Computed values

## amorphous In-Ga-Zn oxide (In:Ga:Zn = 3:1:1), In atom (bonded to 6 O at 2.11 to 2.33 Å), defect-free, quenched sample 4
HSE06 on r2SCAN geometries results
remark: such values missed their lab check, which had only other elements; a learned potential made the glass
¹¹⁵In NQCC (C_Q): -193 MHz

## bare (110) face of tungsten, reaction HfCp2Me2 → Hf(C5H5)2Me* + Me* (HfCp2Me2 = bis(cyclopentadienyl)dimethylhafnium) at a full inhibitor layer of butanal (bound by butanal → C4H7O* + ½ H2; 4.0 per nm²), 1.48 nm² surface unit cell, gas-phase pressure of 10 Pa
transition-state theory on optB88-vdW//r2SCAN+rVV10 results
remark: not checked against measurements; from a constrained structure, not a true saddle; other bonds change too; the inhibitors move aside, over an unknown barrier; the top may be a constrained point on the way into the layer; with estimated vibrations
Arrhenius activation energy at 250 °C, relative to the adsorbed state: 0.33 eV
log10 of the surface reaction rate constant relative to the adsorbed state, k in s⁻¹, T = 250 °C: 8.9
log10 of the reactive sticking probability at 250 °C: -3.8

## HfCl4 + chlorinated monoclinic HfO2(-111) system with 2.3 terminal and 6.9 bridging Cl per nm², non-dissociative adsorption, θ = 0.76 nm⁻²
RPBE-D3//r2SCAN+rVV10 results
remark: not checked against measurements
E_slab+ads − E_slab − E_ads,free: -0.42 eV

## amorphous InGaZnO4 (cooled at 270 K/ps), O atom (bonded to 2 In, 1 Ga and 1 Zn; to 2 In and 1 Ga without the defect; 3.02 Å from the defect) at an O vacancy holding one H (charge -1; as H on metal; the missing O was bonded to 2 In and 1 Ga; nearest metals Zn at 1.5 Å, In at 1.9 Å, Zn at 2.1 Å, Zn at 2.6 Å and Ga at 3.0 Å)
HSE06 on r2SCAN geometries results
remark: such values missed their lab check; a learned potential made the glass; metals trap two of the electrons, and in HSE06 such forms are almost never as stable as charge +1; includes a lasting rearrangement of the glass
¹⁷O QCC (C_Q): -1.86 MHz

## 4H-CSi, Ti atom occupying a Si lattice site (TiSi), 4H polytype, charge -1, spin 1/2, on the quasi-cubic site of Si, about C1 symmetry, nucleus: Si with 4 C at 1.83 to 1.90 Å, 3.15 Å from the atom with the most spin
r2SCAN on HSE06 geometries results
remark: not fully relaxed; sensitive to the k-mesh
Voronoi spin population of the atom: 0.011 electrons

## glassy Ga2O3, O atom (neighbours Ga at 1.89 Å (which has 4 O), Ga at 1.89 Å (4 O), Ga at 1.90 Å (3 O); 5.6 Å from the defect) at an O vacancy holding one H (charge 0; as H on metal; the missing O was bonded to 3 Ga; nearest metals Ga at 1.7 Å, Ga at 1.8 Å, Ga at 2.4 Å, Ga at 3.0 Å and Ga at 3.2 Å)
LAK on r2SCAN geometries results
remark: a learned potential made the glass; this form is never the stable one in HSE06
s contribution to the local spin moment in the PAW sphere: 0.012 electrons
atomic p spin population (PAW sphere): 0.113 electrons

## the reaction Rh(CH2CHCH2)(CO)2(g) + 3/2 N2H4(g) → Rh(s) + 3 HCN(g) + 2 CO(g) + 4 H2(g)
CCSD(T) with measured sublimation enthalpies results
reaction enthalpy ΔH at T = 298 K: 2.32 eV

## CCCC* on Si-terminated NiSi2(111)
RPBE//rev-vdW-DF2 results
remark: the same calculation in rev-vdW-DF2 missed its lab check; the surface itself rearranges
E_form using CH4 gas and H2 gas as references: 9.81 eV